Simulation summary

SevenNet-l3i5 (machine-learned potential) run on Pb2HfRuO6 [P4/mmm] finished: lowest zone-centre optic mode frequency (negative when imaginary) = -105.5 cm^-1